Computed values

Compound	Space group	Case	Functional	Remark	net spin magnetization integrated over the cell [μB]	Maximum spin magnetic moment on a single atom [μB]
FeVO4	Imma	neutral V vacancy, 24-atom cell	DFT-r2SCAN	-	1	3.230
sillimanite (Al2SiO5)	Pnma	As substituting for Si, 1 in 4	DFT-PBEsol	doubtful: the cell isn't fully relaxed	0.998	0.174
tetragonal spinel O₄V₂Zn	-	selenium incorporated on the zinc sublattice (Se_Zn), 1-in-4 replacement	HSE12s	not the ground state	14	1.682
Ge₅Sn	#186	bismuth incorporated on the germanium sublattice (Bi_Ge) (site 4 of 5), 1-in-40 replacement	OFR2	doubtful	0.022	0.001